Simulation summary

| Compound | Symmetry | Method | Remark | Result | experimental value |
|---|---|---|---|---|---|
| InCuSb | F-43m, No. 216 | BEEF-vdW | - | bulk modulus B 55 GPa | - |
| Ta4GeSi7 | P4mm, No. 99 | PBEsol | - | room-temperature resistivity 10.2 μΩ·cm | - |
| 2H-copper aluminum oxide | P6_3/mmc, No. 194 | r²SCAN | - | unit-cell edge length a 2.843 Å; cell length c 11.32 Å; mass density 5.138 g/cc; average nearest-neighbour interatomic distance 1.875 Å; min. Al–1NN distance 1.903 Å; d_max from Al to its first coordination shell 1.903 Å | a = 2.863, c = 11.314 Å (delafossite, 2H); CuAlO2 (delafossite, R-3m): density 5.06 g/cm³ |
| HfSnO4 | Cmmm, No. 65 | PET-OMAD-S (machine-learned potential) | without LO-TO splitting | top zone-centre optical mode 749 cm⁻¹ | - |